DFT results

1. Ca-doped, O-deficient tetragonal ZrO<sub>2</sub> (P42/nmc) with Ca on 3.12% of cation sites and compensating vacancies on 1.56% of O sites, epitaxially strained to the (111) plane of the polar phase at -1% biaxial strain, in its own lowest-energy orientation, single Zr<sub>31</sub>CaO<sub>63</sub> SQS: r²SCAN+rVV10 Q<sub>Bader</sub>(Ca), mean 1.58 e, Q<sub>Bader</sub>(Zr), mean 2.69 e, Q<sub>Bader</sub>(O), mean -1.35 e